Calculated properties

clean (110) facet of W, reaction MoOCl4 → MoOCl3* + Cl* at a full inhibitor layer of 3-hexyne (bound by hexyne → C6H9* + ½ H2; 3.4 per nm²), 1.48 nm² supercell; r2SCAN+rVV10 (remark: its electronic state is in doubt); Bader net atomic charge of the reacting W at the saddle point: 0.33 e; Bader net atomic charge of the reacting Mo at the saddle point: 2.17 e; Bader net atomic charge of the reacting Cl at the saddle point: -0.66 e